Computed values

| Formula | Space group | Case | Method | Result |
|---|---|---|---|---|
| CeClN | R3̄m | - | r2SCAN+rVV10 | energy above hull 61 meV/atom; cohesive energy 5.64 eV/atom; density 5.13 g/cm³ |
| AsNa₃ | P6₃/mmc | (0001) slab, Na-terminated, with NaAs beneath | DFT-r2SCAN | outer atoms move out from slab middle (Na) -0.09 Å |
| KSb | P2₁/c | substitutional tellurium impurity at the antimony site (Te_Sb), at (0.32, 0.6, 0.29), Wyckoff 4e, for the growth condition that minimizes the defect's E_f | r2SCAN+rVV10 with HSE06 band edges | formation energy with Fermi level in mid gap 1.18 eV |
| CuIn₂PSe₂ | I4̄m2 | (001) slab, terminated by a half-occupied layer of Cu, with Se beneath | r2SCAN+rVV10 | calculated gap at face 0.12 eV |